Computed values

PBE0-D3(BJ)//ωB97X-D3(BJ) predicts that the reactant complex of the gas-phase ligand exchange SiH3N(CH3)2 + Al(CH3)3 → SiH3CH3 + Al(N(CH3)2)(CH3)2 (2S+1 = 1) (remark: not checked against measurements) has a H_rel (298 K, separated reactants as zero) of -91.1 kJ mol⁻¹.